When Sc substituting for Ti (Sc_Ti) in orthorhombic ordered Hf₀.₅Ti₀.₅O₂ [Pmc2₁] (1 in 4) is calculated with vdW-DF (remark: doubtful: it includes the strain energy of another functional's geometry), the substitutional energy is 1.35 eV.
We ran rev-vdW-DF2 on In substituting for Al in ZnAl2O4 spinel [Fd-3m] (1 in 8) (remark: doubtful: it includes the strain energy of another functional's geometry) and found that its substitutional energy is 4.92 eV.
We ran TPSS on As substituting for Se (As_Se) in cubic ordered MgTe₀.₂₅Se₀.₇₅ [P-43m] (1 in 12) (remark: doubtful: it includes the strain energy of another functional's geometry) and found that its substitutional energy is 2.87 eV.
When P substituting for Se (P_Se) in trigonal HfZrS₃Se [P3m1] (1 in 4) is calculated with DFT (LDA) (remark: doubtful: it includes the strain energy of another functional's geometry), the substitutional energy is 2.01 eV.
We ran DFT-PBEsol on Sn substituting for Nb (Sn_Nb) (site 4 of 5) in orthorhombic Zr₂TaNb₅N₅ [Pmm2] (1 in 10) and found that its substitutional energy is 3.89 eV.
We ran WC on Sc substituting for Ti in tetragonal SrTiO3 [I4/mcm] (1 in 8) and found that its substitutional energy is 1.71 eV.
When P substituting for Si (P_Si) in trigonal ordered Si₀.₅Ge₀.₅ [P3m1] (1 in 18) is calculated with DFT-PBEsol (remark: doubtful: it includes the strain energy of another functional's geometry), the substitutional energy is 0.21 eV.
We ran DFT (LDA) on Pb substituting for In (Pb_In) in zinc-blende InAs (1 in 16) (remark: doubtful) and found that its substitutional energy is 1.07 eV.
When As substituting for P (As_P) in rhombohedral LiPF₆ [R-3] (under +3% of biaxial strain in the (0001) plane (on the ordered crystal's own axes), 1 in 4) is calculated with DFT-PBE (remark: doubtful), the substitutional energy is 2.84 eV.
We ran SevenNet-l3i5 (machine-learned potential) on P substituting for S (P_S) (next to 5 La) in monoclinic LaS₂ (1 in 16) and found that its substitutional energy is 2.26 eV.
When Si substituting for As (Si_As) (site 2 of 6) in trigonal In₂GaAs₃ [P3m1] (1 in 18) is calculated with DFT-PBEsol, the substitutional energy is 1.41 eV.
When Cd substituting for Mg (Cd_Mg) in tetragonal MgRuSn₄ [I4/mcm] (1 in 4) is calculated with BLYP (remark: doubtful: it includes the strain energy of another functional's geometry), the substitutional energy is 0.81 eV.
When Se substituting for Br (Se_Br) in orthorhombic ordered LiCl₀.₇₅Br₀.₂₅ [Cmmm] (1 in 4) is calculated with DFT-PBE, the substitutional energy is 2.74 eV.
When Ge substituting for Si (Ge_Si) (site 2 of 3) in tetragonal Si₅C [I-4m2] (1 in 45) is calculated with DFT-r2SCAN, the substitutional energy is 0.17 eV.
When Ba substituting for Sr in Sr [Fm-3m] (1 in 27) is calculated with DFT-PBE (remark: doubtful), the substitutional energy is 0.15 eV.
When In substituting for Zn (In_Zn) in cubic Be₄PdZn [F-43m] (1 in 4) is calculated with DFT (LDA), the substitutional energy is 0.94 eV.
When Se substituting for Te (Se_Te) in tetragonal ZrSiTe [P4/nmm] (1 in 16) is calculated with PBE+D3(BJ), the substitutional energy is -0.78 eV.
When Ga substituting for Si (Ga_Si) in trigonal Zn₃Si₂GeN₆ [P31m] (1 in 6) is calculated with DFT-r2SCAN, the substitutional energy is 1.17 eV.
When P substituting for N (P_N) (site 4 of 6) in trigonal In₂GaAl₃N₆ [P3m1] (1 in 18) is calculated with DFT-r2SCAN, the substitutional energy is 2.70 eV.
When As substituting for Ge (As_Ge) (site 4 of 4) in monoclinic GeSi₂ [Cm] (1 in 12) is calculated with DFT-PBEsol (remark: doubtful: it includes the strain energy of another functional's geometry), the substitutional energy is 0.45 eV.
When Si substituting for As (Si_As) in proustite Ag₃AsS₃ (1 in 4) is calculated with PET-OMat-S (machine-learned potential), the substitutional energy is 0.00 eV.
We ran PET-OMat-S+D3(BJ) (machine-learned potential) on Te substituting for Se (next to 3 Hf) in Hf2ZrSe6 [C2/m] (1 in 36) and found that its substitutional energy is 0.83 eV.
When Se substituting for P (next to 3 Ba and 6 Li) in LiBaP [P31m] (1 in 9) is calculated with r2SCAN+rVV10, the substitutional energy is -0.44 eV.
We ran DFT-PBEsol on Al substituting for Ge (Al_Ge) in cubic Ge₃As₄ [I-43d] (1 in 12) and found that its substitutional energy is -0.47 eV.